formula	symmetry	system	method	remark	result
α-cristobalite SiO2(101) with 4.9 single silanols per nm²	-	C atom (in C6H19HfN4; bonded to 3 H and N; one of 2 alike) of the adsorbed product of the step O-Hf(NEtMe)3* + N2H4 → O-Hf(NEtMe)2(NHNH2)* + HNEtMe (earlier: Hf(NEtMe)4 binds at O-H and loses NEtMe as HNEtMe), coverage 0.61 per nm²	r²SCAN on r²SCAN+rVV10 geometries	the product may have lower forms	Bader effective charge of carbon in the ground state 0.36 e; Bader charge on C in the core-hole state, including the charge of the hole -0.74 e; increase in the adsorbate's Bader electron population with the core hole (an overestimate of the charge transfer) 0.10; max–min spread in initial-state C 1s chemical shifts among like atoms 0.26 eV
bare Ru(0001)	-	C atom (in C2H5S; bonded to 2 H, C and S) of the adsorbed product of the step EtSH → SEt* + H* (EtSH dissociates at a bond to H), coverage 0.99 per nm²	r²SCAN on r²SCAN+rVV10 geometries	the product may have lower forms	Bader effective charge of carbon in the ground state -0.09 e; Bader charge on C in the core-hole state, including the charge of the hole -1.07 e; increase in the adsorbate's Bader electron population with the core hole (an overestimate of the charge transfer) 0.70
bare C54-TiSi2(001)	-	C atom (bonded to 3 H and Si; one of 3 alike) of intact adsorbed SiMe3(NMe2), coverage 0.64 per nm²	r²SCAN on r²SCAN+rVV10 geometries	the thin slab distorts; the surface is metastable, as it has a lower form; a bond of the surface opens; the hole is probably overscreened in this small cell; a charge-transfer final state, so the main line may lie higher	Bader charge on C in the core-hole state, including the charge of the hole -1.41 e; increase in the adsorbate's Bader electron population with the core hole (an overestimate of the charge transfer) 0.51
Si(100)-(2×1):H with H–Si–Si–H dimers	-	C atom (in C8H11O2Si; bonded to H and 2 C; one of 5 alike) of the adsorbed product of the step Si-H* + SiPh(OMe)3 → Si-SiPh(OMe)2* + MeOH, surface coverage 0.85 nm⁻²	r²SCAN on r²SCAN+rVV10 geometries	the product may have lower forms	Bader effective charge of carbon in the ground state 0.00 e; max–min spread in initial-state C 1s chemical shifts among like atoms 0.06 eV
gaseous chlorodimethylgallium (GaMe2Cl)	-	C atom (bonded to 3 H and Ga; one of 2 alike), isolated, in vacuum	r²SCAN on r²SCAN+rVV10 geometries	-	Bader effective charge of carbon in the ground state -0.34 e; Bader charge on C in the core-hole state, including the charge of the hole -1.22 e
bare α-Al2O3(0001)	-	C atom (in C2F3O2; bonded to 2 O and C) of reacted CF3COOH (split into C2F3O2 (on Al) and H (on O)), coverage 0.73 per nm²	r²SCAN on r²SCAN+rVV10 geometries	other products may be lower	Bader effective charge of carbon in the ground state 1.86 e
bare W(110)	-	C atom (in C4H12N2Sn; bonded to 3 H and N; one of 4 alike) of reacted Sn(NMe2)4 (split into C4H12N2Sn (on W) and 2 × C2H6N (on W)), coverage 0.88 per nm²	r²SCAN on r²SCAN+rVV10 geometries	other products may be lower	Bader effective charge of carbon in the ground state 0.37 e; max–min spread in initial-state C 1s chemical shifts among like atoms 0.19 eV
bare monoclinic ZrO2(-111)	-	C atom (bonded to 3 H and O) of intact adsorbed MeOH, coverage 0.75 per nm²	r²SCAN on r²SCAN+rVV10 geometries	-	Bader effective charge of carbon in the ground state 0.46 e; Bader charge on C in the core-hole state, including the charge of the hole -0.60 e; increase in the adsorbate's Bader electron population with the core hole (an overestimate of the charge transfer) 0.15
clean (110) surface of RuAl	-	C atom (in CH3AlCl; bonded to 3 H and Al) of reacted AlMeCl2 (split into CH3AlCl (on Ru) and Cl (on Al and Ru)), surface coverage 1.00 nm⁻²	r²SCAN on r²SCAN+rVV10 geometries	other products may be lower	Bader effective charge of carbon in the ground state -0.71 e; Bader charge on C in the core-hole state, including the charge of the hole -1.36 e; increase in the adsorbate's Bader electron population with the core hole (an overestimate of the charge transfer) 0.62
bare TiN(100)	-	C atom (bonded to 3 H and N; one of 2 alike) of intact adsorbed HNMe2, coverage 0.86 per nm²	r²SCAN on r²SCAN+rVV10 geometries	the hole is probably overscreened in this small cell	Bader charge on C in the core-hole state, including the charge of the hole -0.87 e; increase in the adsorbate's Bader electron population with the core hole (an overestimate of the charge transfer) 0.60
Ge(100)-(2×1):H with H–Ge–Ge–H dimers	-	C atom (in C2H6N; bonded to 3 H and N; one of 2 alike) of the adsorbed product of the step Ge-H* + SiMe3(NMe2) → Ge-NMe2* + SiHMe3, surface coverage 0.78 nm⁻²	r²SCAN on r²SCAN+rVV10 geometries	the product may have lower forms	Bader effective charge of carbon in the ground state 0.31 e; Bader charge on C in the core-hole state, including the charge of the hole -0.78 e; increase in the adsorbate's Bader electron population with the core hole (an overestimate of the charge transfer) 0.23
4H-CSi	-	nearest-neighbor As_Si–O_C pair, 4H polytype, charge +1, on the C site with 4 Si at 1.88 to 1.90 Å and the Si site with 4 C at 1.88 to 1.89 Å, atom: C with 3 Si at 1.85 to 1.90 Å and 1 As at 1.97 Å, 2.0 Å from the defect	DFT (r2SCAN)	-	ground-state partial charge on carbon from Bader analysis -2.30 e; change in C Bader charge relative to the perfect crystal 0.43 e
OsAl	Pm-3m	C trapped at a vacancy of Al, C next to 4 Os and 1 Al	DFT (r2SCAN)	-	partial charge on carbon from Bader analysis -0.95 e; volume of the C atom's Bader basin 9.1 Å³
bare (010) surface of NiSi (space group Pnma, b < a and b < c)	-	C atom (bonded to H and 2 C, and to Si of the surface; one of 3 alike) of intact adsorbed benzene, surface coverage 0.89 nm⁻²	r²SCAN on r²SCAN+rVV10 geometries	the thin slab distorts; the surface is metastable, as it has a lower form	Bader effective charge of carbon in the ground state -0.51 e; Bader charge on C in the core-hole state, including the charge of the hole -1.37 e; increase in the adsorbate's Bader electron population with the core hole (an overestimate of the charge transfer) 0.70; max–min spread in initial-state C 1s chemical shifts among like atoms 0.35 eV
gaseous (cyclopentadienyl)tris(dimethylamido)hafnium (HfCp(NMe2)3)	-	C atom (bonded to 3 H and N; one of 6 alike), isolated molecule	r²SCAN on r²SCAN+rVV10 geometries	-	Bader effective charge of carbon in the ground state 0.41 e; Bader charge on C in the core-hole state, including the charge of the hole -0.76 e; max–min spread in initial-state C 1s chemical shifts among like atoms 0.30 eV
clean (100) surface of TiC	-	surface C atom (bonded to 5 Ti; level with the surface's top heavy atom; one of 13 alike)	r²SCAN on r²SCAN+rVV10 geometries	-	Bader effective charge of carbon in the ground state -1.70 e; Bader charge on C in the core-hole state, including the charge of the hole -1.71 e
clean Si-Co-Si trilayer-terminated CoSi2(111)	-	C atom (bonded to 3 H and Si; one of 2 alike) of intact adsorbed SiMe2(NMe2)2, surface coverage 0.91 nm⁻²	r²SCAN on r²SCAN+rVV10 geometries	the hole is probably overscreened in this small cell	Bader charge on C in the core-hole state, including the charge of the hole -1.46 e; increase in the adsorbate's Bader electron population with the core hole (an overestimate of the charge transfer) 0.39
gaseous butylamine (BuNH2)	-	C atom (bonded to 3 H and C), isolated, in vacuum	r²SCAN on r²SCAN+rVV10 geometries	-	Bader effective charge of carbon in the ground state 0.06 e; Bader charge on C in the core-hole state, including the charge of the hole -1.09 e
gaseous tris(acetylacetonato)gallium (Ga(acac)3)	-	C atom (bonded to O and 2 C; one of 6 alike), isolated, in vacuum	r²SCAN on r²SCAN+rVV10 geometries	-	Bader effective charge of carbon in the ground state 0.70 e; Bader charge on C in the core-hole state, including the charge of the hole -0.36 e
pristine molybdenum (110) substrate	-	C atom (bonded to 2 H and 2 C; one of 2 alike) of intact adsorbed (benzene)(1,3-cyclohexadiene)ruthenium, surface coverage 0.89 nm⁻²	r²SCAN on r²SCAN+rVV10 geometries	partly dissociated, with a bond stretched by over 18%	Bader effective charge of carbon in the ground state 0.07 e
clean (100) surface of MgO	-	C atom (bonded to 3 H and Al; one of 2 alike) of intact adsorbed AlMe3, surface coverage 0.71 nm⁻²	r²SCAN on r²SCAN+rVV10 geometries	-	Bader effective charge of carbon in the ground state -0.74 e; Bader charge on C in the core-hole state, including the charge of the hole -1.35 e; increase in the adsorbate's Bader electron population with the core hole (an overestimate of the charge transfer) 0.10
clean (10-10) surface of AlN	-	C atom (bonded to 3 H and N; one of 2 alike) of intact adsorbed HNMe2, surface coverage 1.08 nm⁻²	r²SCAN on r²SCAN+rVV10 geometries	-	Bader effective charge of carbon in the ground state 0.27 e; Bader charge on C in the core-hole state, including the charge of the hole -0.80 e; increase in the adsorbate's Bader electron population with the core hole (an overestimate of the charge transfer) 0.15
gaseous dicobalt hexacarbonyl tert-butylacetylene (CCTBA)	-	C atom (bonded to 3 H and C; one of 3 alike), isolated, in vacuum	r²SCAN on r²SCAN+rVV10 geometries	-	Bader effective charge of carbon in the ground state 0.01 e; Bader charge on C in the core-hole state, including the charge of the hole -1.12 e; max–min spread in initial-state C 1s chemical shifts among like atoms 0.16 eV
pristine copper (111) substrate	-	C atom (in CCl2; bonded to 2 Cl) of reacted CCl4 (split into CCl2 (on Cu) and 2 × Cl (on Cu)), surface coverage 1.14 nm⁻²	r²SCAN on r²SCAN+rVV10 geometries	other products may be lower	Bader effective charge of carbon in the ground state 0.24 e; Bader charge on C in the core-hole state, including the charge of the hole -0.37 e; increase in the adsorbate's Bader electron population with the core hole (an overestimate of the charge transfer) 1.19